Computed values

With r2SCAN+U, we obtain for LaTiO₃ (No. 167) an average atomic basin volume of lanthanum from Bader analysis of 17.8 Å3, an average atomic basin volume of titanium from Bader analysis of 7.7 Å3 and an average atomic basin volume of oxygen from Bader analysis of 12.3 Å3.
Calculations on Ra₃P₂S₈ (No. 164) with r2SCAN+rVV10 yield an average atomic basin volume of radium from Bader analysis of 30.1 Å3, an average atomic basin volume of phosphorus from Bader analysis of 9.6 Å3 and an average atomic basin volume of sulfur from Bader analysis of 29.7 Å3.
Calculations on La3Au2Al4 (C2/m) with r²SCAN yield an average atomic basin volume of lanthanum from Bader analysis of 24.6 Å3, an average atomic basin volume of gold from Bader analysis of 35.7 Å3 and an average atomic basin volume of aluminum from Bader analysis of 18.7 Å3.
Calculations on Rb₂KRhF₆ (No. 87) with r²SCAN yield an average atomic basin volume of rubidium from Bader analysis of 26.4 Å3, an average atomic basin volume of potassium from Bader analysis of 17.5 Å3, an average atomic basin volume of rhodium from Bader analysis of 11.8 Å3 and an average atomic basin volume of fluorine from Bader analysis of 15.6 Å3.
Calculations on TiPt₂Zn₂ (No. 65) with r²SCAN yield an average atomic basin volume of titanium from Bader analysis of 9.7 Å3, an average atomic basin volume of platinum from Bader analysis of 20.0 Å3 and an average atomic basin volume of zinc from Bader analysis of 11.7 Å3.
Calculations on HfZr₂Ni₄Bi₂Sb₂ (No. 121) with r²SCAN yield an average atomic basin volume of hafnium from Bader analysis of 15.2 Å3, an average atomic basin volume of zirconium from Bader analysis of 14.7 Å3, an average atomic basin volume of nickel from Bader analysis of 16.7 Å3, an average atomic basin volume of bismuth from Bader analysis of 30.8 Å3 and an average atomic basin volume of antimony from Bader analysis of 27.3 Å3.
Calculations on C₁₃H₉F₄I₂NOS (No. 4) with r2SCAN+rVV10 yield an average atomic basin volume of fluorine from Bader analysis of 15.5 Å3.
Calculations on YTaCo₂Sb₂ (No. 31) with r²SCAN yield an average atomic basin volume of yttrium from Bader analysis of 15.0 Å3, an average atomic basin volume of tantalum from Bader analysis of 15.8 Å3, an average atomic basin volume of cobalt from Bader analysis of 15.6 Å3 and an average atomic basin volume of antimony from Bader analysis of 25.9 Å3.
With r2SCAN+rVV10, we obtain for C11H10N2O4 (P-1) an average atomic basin volume of carbon from Bader analysis of 9.5 Å3, an average atomic basin volume of hydrogen from Bader analysis of 5.0 Å3, an average atomic basin volume of oxygen from Bader analysis of 17.7 Å3 and an average atomic basin volume of nitrogen from Bader analysis of 13.9 Å3.
With r²SCAN, we obtain for Ti₂RhN (No. 166) an average atomic basin volume of titanium from Bader analysis of 9.0 Å3, an average atomic basin volume of rhodium from Bader analysis of 20.4 Å3 and an average atomic basin volume of nitrogen from Bader analysis of 10.9 Å3.
Calculations on SrPd₃Bi₃ (No. 176) with r2SCAN+rVV10 yield an average atomic basin volume of strontium from Bader analysis of 18.5 Å3, an average atomic basin volume of palladium from Bader analysis of 22.3 Å3 and an average atomic basin volume of bismuth from Bader analysis of 29.8 Å3.
With r2SCAN+rVV10, we obtain for Rb₃LiTh₂Te₆ (No. 12) an average atomic basin volume of rubidium from Bader analysis of 30.0 Å3, an average atomic basin volume of lithium from Bader analysis of 4.8 Å3, an average atomic basin volume of thorium from Bader analysis of 24.2 Å3 and an average atomic basin volume of tellurium from Bader analysis of 52.9 Å3.
With r²SCAN, we obtain for SrPdF₄ (No. 140) an average atomic basin volume of strontium from Bader analysis of 16.3 Å3, an average atomic basin volume of palladium from Bader analysis of 17.4 Å3 and an average atomic basin volume of fluorine from Bader analysis of 14.0 Å3.
With r²SCAN, we obtain for Ca₂Ni₁₂Cu₅ (No. 166) an average atomic basin volume of calcium from Bader analysis of 12.2 Å3, an average atomic basin volume of nickel from Bader analysis of 13.0 Å3 and an average atomic basin volume of copper from Bader analysis of 11.7 Å3.
Calculations on MgPtGa₅ (No. 123) with r²SCAN yield an average atomic basin volume of magnesium from Bader analysis of 5.9 Å3, an average atomic basin volume of platinum from Bader analysis of 23.6 Å3 and an average atomic basin volume of gallium from Bader analysis of 18.7 Å3.
With r²SCAN, we obtain for La₃AuSi₃ (No. 44) an average atomic basin volume of lanthanum from Bader analysis of 24.5 Å3, an average atomic basin volume of gold from Bader analysis of 27.1 Å3 and an average atomic basin volume of silicon from Bader analysis of 24.9 Å3.
With r²SCAN, we obtain for TiPt₈Cu₂ (No. 12) an average atomic basin volume of titanium from Bader analysis of 8.5 Å3, an average atomic basin volume of platinum from Bader analysis of 16.5 Å3 and an average atomic basin volume of copper from Bader analysis of 10.5 Å3.
Calculations on Cd₄GeS₆ (No. 9) with r²SCAN yield an average atomic basin volume of cadmium from Bader analysis of 19.6 Å3, an average atomic basin volume of germanium from Bader analysis of 12.0 Å3 and an average atomic basin volume of sulfur from Bader analysis of 28.6 Å3.
With r²SCAN, we obtain for YHfRh₂ (No. 123) an average atomic basin volume of yttrium from Bader analysis of 13.5 Å3, an average atomic basin volume of hafnium from Bader analysis of 14.4 Å3 and an average atomic basin volume of rhodium from Bader analysis of 22.9 Å3.
With r2SCAN+rVV10, we obtain for Ba₃Ga₂Bi₄ (No. 15) an average atomic basin volume of barium from Bader analysis of 31.5 Å3, an average atomic basin volume of gallium from Bader analysis of 22.9 Å3 and an average atomic basin volume of bismuth from Bader analysis of 49.8 Å3.
Calculations on Mn2Pd6Cu (P42/mnm) with r²SCAN yield an average atomic basin volume of manganese from Bader analysis of 10.7 Å3, an average atomic basin volume of palladium from Bader analysis of 16.3 Å3 and an average atomic basin volume of copper from Bader analysis of 11.5 Å3.
Calculations on Dy₃SnC (No. 221) with r²SCAN yield an average atomic basin volume of dysprosium from Bader analysis of 18.3 Å3, an average atomic basin volume of tin from Bader analysis of 43.2 Å3 and an average atomic basin volume of carbon from Bader analysis of 17.4 Å3.
Calculations on CuNi₂(PO₄)₂ (No. 2) with r2SCAN+U yield an average atomic basin volume of copper from Bader analysis of 11.1 Å3, an average atomic basin volume of nickel from Bader analysis of 9.8 Å3, an average atomic basin volume of phosphorus from Bader analysis of 2.7 Å3 and an average atomic basin volume of oxygen from Bader analysis of 13.3 Å3.
With r2SCAN+U, we obtain for Li2CrV(P2O7)2 (P1) an average atomic basin volume of lithium from Bader analysis of 3.5 Å3, an average atomic basin volume of chromium from Bader analysis of 7.7 Å3, an average atomic basin volume of vanadium from Bader analysis of 8.0 Å3, an average atomic basin volume of phosphorus from Bader analysis of 2.8 Å3 and an average atomic basin volume of oxygen from Bader analysis of 15.7 Å3.
With r²SCAN, we obtain for ZrBe (Cmcm) an average atomic basin volume of zirconium from Bader analysis of 17.8 Å3 and an average atomic basin volume of beryllium from Bader analysis of 12.2 Å3.
Calculations on Pt₂RhS₆ (No. 12) with r2SCAN+rVV10 yield an average atomic basin volume of platinum from Bader analysis of 15.6 Å3, an average atomic basin volume of rhodium from Bader analysis of 13.8 Å3 and an average atomic basin volume of sulfur from Bader analysis of 20.9 Å3.
With r²SCAN, we obtain for Ca3Pd2Sn3 (C2/m) an average atomic basin volume of calcium from Bader analysis of 14.9 Å3, an average atomic basin volume of palladium from Bader analysis of 25.2 Å3 and an average atomic basin volume of tin from Bader analysis of 34.9 Å3.
With r²SCAN, we obtain for MgCN₂ (No. 122) an average atomic basin volume of magnesium from Bader analysis of 5.5 Å3, an average atomic basin volume of carbon from Bader analysis of 7.0 Å3 and an average atomic basin volume of nitrogen from Bader analysis of 21.2 Å3.
Calculations on Sr2Ac3PaN6 (C2/m) with r²SCAN yield an average atomic basin volume of strontium from Bader analysis of 18.0 Å3, an average atomic basin volume of actinium from Bader analysis of 23.4 Å3, an average atomic basin volume of protactinium from Bader analysis of 17.6 Å3 and an average atomic basin volume of nitrogen from Bader analysis of 17.8 Å3.
Calculations on BaLaMg₂Ru (No. 123) with r²SCAN yield an average atomic basin volume of barium from Bader analysis of 34.2 Å3, an average atomic basin volume of lanthanum from Bader analysis of 29.0 Å3, an average atomic basin volume of magnesium from Bader analysis of 16.5 Å3 and an average atomic basin volume of ruthenium from Bader analysis of 54.4 Å3.
With r²SCAN, we obtain for LaAgAs₂ (No. 57) an average atomic basin volume of lanthanum from Bader analysis of 21.9 Å3, an average atomic basin volume of silver from Bader analysis of 18.5 Å3 and an average atomic basin volume of arsenic from Bader analysis of 25.8 Å3.
With r2SCAN+rVV10, we obtain for Zr4SnSe8 (R-3m) an average atomic basin volume of zirconium from Bader analysis of 13.8 Å3, an average atomic basin volume of tin from Bader analysis of 21.4 Å3 and an average atomic basin volume of selenium from Bader analysis of 33.0 Å3.